When Si on As's site in AgMgAsO4 (space group I-4) (in equilibrium with the phases into which the crystal would decompose) is calculated with r2SCAN with HSE06 band edges (remark: further charges may be stable), the defect formation energy of the +1 charge state for E_F at the valence band edge is 1.97 eV, the defect formation energy of the 0 charge state for E_F at the valence band edge is 1.19 eV and the defect formation energy of the -1 charge state for E_F at the valence band edge is 3.24 eV.